According to HSE06 ΔSCF on r²SCAN+rVV10 geometries, a C atom (bonded to 3 H and F) of intact adsorbed CH3F on unpassivated silicon (100) in the p(2×2) tilted-dimer structure (surface concentration Γ = 0.85 nm⁻²) (remark: not checked against measurements; less sure, as electrons probably drifted into a level that the hole pulls down) has a C 1s core-level shift with respect to gaseous CH3F (its C bound to 3 H and F) of -1.02 eV. According to r²SCAN+rVV10, an isolated W adatom on one Mo layer pseudomorphic with Ru(0001) (remark: not checked against measurements; the added element's arrangement is assumed) has a surface migration energy by the hopping mechanism, easiest direction of 0.285 eV.